Calculated properties

According to LC-ωPBE-D3(BJ)/SMD//B3LYP-D4 with no outer waters and a literature proton hydration energy, the aqueous half-reaction [Ni(NH3)(H2O)5]³⁺ + e⁻ ⇌ [Ni(NH3)(H2O)5]²⁺ (remark: the same calculation in ωB97M-V/SMD missed its lab check; the method's mean absolute error on like measurements is 0.44 V) has a standard potential E° vs. SHE of 3.15 V.

At the r²SCAN+rVV10 level, a (111) superlattice of rock-salt SrO and BaO (3 and 1 cation planes in turn, stress-free) (remark: not checked against measurements) shows an excess energy relative to 0.75 rock-salt SrO and 0.25 rock-salt BaO of 33.1 meV per formula unit.

At the r2SCAN level, O interstitial near the interface of SiO2 and Si0.5Ge0.5(001) strained to Si (0.9 Å into the Si0.5Ge0.5 from interface 2, bonded to 1 Ge + 1 Si at charge 0, bonded to 2 Si at charge -2, Fermi level at the VBM of Si0.5Ge0.5, against O2 molecules) (remark: one site in one model; its rebonding leaves an atom further out short of a bond; its depth differs with its charge; not checked against measurements) shows a formation energy (q = -1) of -2.11 eV and a formation energy (q = -2) of -1.49 eV.

According to PBEsol, Bi_5 on hydroxylated monoclinic HfO2(-111), terminal OH density 2.3 nm⁻², bridging OH density 2.3 nm⁻² (no chemical reaction with the support) (remark: the same calculation in r2SCAN+rVV10 missed its lab check; the flat form isn't level) has an energy of the heaped or upright form relative to the flat-lying form of -1.54 eV.

At the r²SCAN+rVV10 level, Mg/Hf co-substituted wurtzite-type AlN with cation fractions x_Mg = 25% and x_Hf = 25% and the dopants successively filling adjacent cation planes normal to [0001] (monodomain state, Al24Mg12Hf12N48 cell at its equilibrium lattice parameters) shows an electronic (clamped-ion) part of the piezoelectric coefficient e33 of -0.58 C m⁻², an e33^int of 2.08 C m⁻² and a clamped-ion elastic constant C33 of 371 GPa.

According to PBE0-D3(BJ)//ωB97X-D3(BJ), the exchange reaction HfHCl3(g) + SiH4(g) → HfH2Cl2(g) + SiH3Cl(g) (remark: not checked against measurements) has an enthalpy of reaction at 298 K of 125.3 kJ mol⁻¹.

At the HSE06 level, Al on B's site in h-BN (P63/mmc) (at the measured lattice, charge -1, spin 1/2, about Cs symmetry, nucleus: N with 2 B at 1.41 Å and 1 Al at 1.79 Å, 3.34 Å from the atom with the most spin) (remark: this charge is never the stable one) shows an atomic p spin population ρ_p (PAW sphere) of 0.030 electrons.

According to r2SCAN, bulk InAs (F-43m) in which 3.12% of the indium sites are occupied by mercury (impurity density 5.6×10²⁰ cm⁻³) (periodic dopant array, charge state q = 0, cell fixed to the undoped r2SCAN+rVV10 lattice, no SOC) (remark: the same calculation in HSE06 missed its lab check) has a calculated ΔE_g (undoped host, same hole density, jellium background) of 0.010 eV, a blue shift of the absorption edge of the undoped host at the same hole concentration in jellium of 0.405 eV, a hole optical effective mass (undoped host, same hole concentration, jellium background) of 0.476 mₑ and an unscreened Drude plasma frequency of the pure host with equivalent jellium-compensated hole doping of 1.27 eV.

At the r²SCAN ΔSCF on r²SCAN+rVV10 geometries level, an O atom (bonded to H and O) of intact adsorbed H2O2 on bare Si0.5Ge0.5(100), with buckled dimers (p(2×2)) (coverage 0.82 per nm²) (remark: one random arrangement of the alloy; at best metastable, as a reacted form is lower; less sure, as electrons probably drifted into a level that the hole pulls down) shows an E_B(O 1s) (adsorbate-free surface E_vac = 0, calibrated to one experimental line) of 537.30 eV.

According to r²SCAN+rVV10//rev-vdW-DF2, the Rh(111) surface step HCOOH(a) → HCOO(a) + H(a) (1.9 MeCp/nm² preadsorbed) (slab area 1.57 × 10⁻¹⁴ cm² per cell) (remark: the same calculation in rev-vdW-DF2 missed its lab check on clean surfaces' barriers; any barrier to entering the layer is left out; the slab's lower magnetic state isn't used) has an energy of the activated complex relative to the reactant in the gas phase of -0.62 eV.

At the ωB97M-V/C-PCM//B3LYP-D4 level, the aqueous cleavage of the Si-O bond of Si-OH at a corner of the cage Si4O6, whose other corners bear H (a cluster model of SiO2) by water (3 additional explicit water molecules, pure water, associative mechanism) (remark: this method missed its lab check) shows a largest free energy barrier at 25 °C measured from the reactants or any preceding minimum of 56.9 kJ mol⁻¹ and a log10 of the pseudo-first-order Eyring rate constant per bond in s⁻¹ at 25 °C in pure water of 2.8.

At the PBEsol ΔSCF on r²SCAN+rVV10 geometries level, a C atom (in C2H6In; bonded to 3 H and In; one of 2 alike) of the adsorbed product of the step InMe3 → InMe2* + Me* on bare (110) surface of rutile TiO2 (adsorbate coverage of 0.87 per nm²) (remark: not checked against measurements; the product may have lower forms) shows an E_B(C 1s) − E_B(C 1s, C bonded to 3 H and In in gas-phase InMe3) of 0.15 eV.

According to r2SCAN, V_O–H complex near the a-HfO2/a-Al2O3 interface (0.9 Å from interface 1 on the amorphous Al2O3 side) (remark: one site in one model; a lower structure may be missing; the passivant doesn't stay bonded at the defect; includes a wider rearrangement of the stack; its depth differs with its charge; not checked against measurements) has a hydrogen binding energy (positive when bound, relative to the free atom) for a charge-conserving reaction at q = +2 of 1.06 eV.

According to HSE06 on r²SCAN geometries, Mg-doped InAlP2 (P-4m2, 1.4×10²¹ cm⁻³, 12.5% of In sites substituted) (chemically ordered alloy, periodic neutral impurities, r2SCAN lattice of the undoped host, spin-orbit coupling neglected) (remark: not checked against measurements) has a penetration of the Fermi level into the valence band of the impurity-free host with as many holes in a uniform negative background of 0.317 eV.

According to harmonic transition-state theory on rev-vdW-DF2, the reaction H2* + Cl* → HCl* + H* on Si-terminated Mo5Si3(110) (remark: this method missed its lab check on barriers) has a log10 of the forward reaction rate per site in s⁻¹ at unit coverages and 200 °C of -4.2, a log10 of the forward reaction rate per site in s⁻¹ at unit coverages and 300 °C of -1.9, a log10 of the forward reaction rate per site in s⁻¹ at unit coverages and 400 °C of -0.2 and a common logarithm of the rate constant of the back reaction in s⁻¹ per site, at 300 °C and unit coverages of 7.7.

At the HSE06 level, near-interface N_O in an a-HfO2/a-InGaZn4O7 stack (interface 2, depth 0.7 Å into a-HfO2, 3 hafnium neighbors) (remark: one site in one model; one charge is only metastable; the defect moves or rebonds away from this site; includes a wider rearrangement of the stack; not converged with the cell's size; its depth differs with its charge; this method missed its lab check) shows a (+4/+3) charge transition level above the VBM of amorphous InGaZn4O7 of 2.83 eV, a trap level (+4/+3) below E_C of a-InGaZn4O7 of -0.36 eV, a (+4/+3) charge transition level above the VBM of amorphous HfO2 of 2.83 eV and a trap level (+4/+3) below E_C of a-HfO2 of 2.72 eV.